Computed values

crystal & symmetry & case & theory & remark & result \\
\hline
PbSi2C3(100) slab & #44 & film thickness 4.9 Å & DFT-PBE & - & work function 4.54 eV \\
Mn3Sn(0001) slab & #194 & film thickness 6.5 Å & DFT-PBE & - & mean distance to the nearest neighbour 2.700 Å; distance between the film's outermost nuclei 5.060 Å; shortest distance between two atoms 2.681 Å \\
ScS & Immm & Zr substituting for Sc, under -0.75% of biaxial strain in the (110) plane, 25% Zr & WC & - & density of states within about 0.4 eV of the Fermi level 0.536 states/eV per atom \\
NiCo2S4 & #141 & Cr substitutional on Ni (CrNi), substitution level 1/4 & DFT-r2SCAN & - & density of states within about 0.4 eV of the Fermi level 0.477 states/eV per atom; spin polarisation near the Fermi level 12.31 %; net spin moment of the cell 2.736 μB; largest spin moment on one atom 2.698 μB \\
Y3Sb2As & #71 & - & SevenNet-l3i5 (machine-learned potential) & - & energy of formation -1.26 eV per atom \\
InGaSb2 & P3m1 & (11-20) surface, 11.1 Å film & PBE+D3 & doubtful: it includes the strain energy of another functional's geometry & surface energy 0.47 J/m² \\
L11 NiCu(10-10) slab & #166 & film thickness 3.5 Å & DFT-PBEsol & doubtful: it includes the strain energy of another functional's geometry & surface energy 2.74 J/m² \\
ordered Sn0.25Ge0.75 & #156 & neutral vacant Ge site (VGe) (next to 4 Ge), 36-atom simulation cell & DFT (LDA) & - & mean outward shift of the defect site's first shell of neighbours -0.578 Å; largest shift of a host atom 2.004 Å \\
Zr3Se4Te2 & #156 & neutral vacant Te site (VTe) (site 1 of 2), vs. pure elements, 36 atoms/cell & PET-MAD-S 1.6 (machine-learned potential) & doubtful: it includes the strain energy of another functional's geometry & defect formation energy 2.56 eV \\
Fe2Mn(0001) slab & #164 & film thickness 6.0 Å & PW91 & not the ground state; doubtful: it includes the strain energy of another functional's geometry & surface energy 2.44 J/m² \\
In3PAs2 & #25 & - & r2SCAN+D3(BJ) & - & energy of formation -0.36 eV per atom \\
Ni2B(101) slab & #140 & film thickness 4.8 Å & DFT-PBE & doubtful: it includes the strain energy of another functional's geometry & surface energy 2.40 J/m² \\